DFT results

Q: What does HSE06 hybrid DFT give for a Cdᵢ center in diamond cubic Si (charge +1, spin 1/2, about Td symmetry, nucleus: Si with 4 Si at 2.35 to 2.36 Å, 4.55 Å from the atom with the most spin, mean of 12 alike) (remark: this charge is never the stable one; probably depends on the cell's size; the isotropic part lacks core polarization)?
A: The eigenvalue of A(²⁹Si) closest to zero is -1.18 MHz, the middle principal silicon-29 HFC value by magnitude is -1.28 MHz and the largest-magnitude principal value of the ²⁹Si hyperfine tensor is -3.73 MHz.